{"compound": "chalcopyrite AgGaS2", "space_group": "I-42d", "method": "r2SCAN meta-GGA", "ΔEf [eV atom⁻¹]": -0.65, "lab value": "formation enthalpy -302.8 kJ/mol (298 K, EMF)"}
{"compound": "monoclinic Ta₂Nb₃WC₆ (tantalum niobium tungsten carbide)", "space_group": "C2/m, no. 12", "system": "(100)-oriented surface, thickness t = 9.4 Å", "method": "DFT (PBEsol)", "average nearest-neighbor distance [Å]": 2.144, "separation of the film's two opposite outermost atomic planes [Å]": 7.923, "shortest nearest-neighbor distance [Å]": 2.078}
{"compound": "anti-CdI2-type Ti₂O(101̄0) slab", "system": "thickness t = 12.9 Å", "method": "r2SCAN meta-GGA", "surface energy σ [J/m2]": 2.95}
{"compound": "orthorhombic Ag₂S (silver sulfide)", "space_group": "Cmcm, no. 63", "system": "(100)-oriented surface, thickness t = 7.0 Å", "method": "DFT (PBEsol)", "valence band maximum below the vacuum level [eV]": 5.01}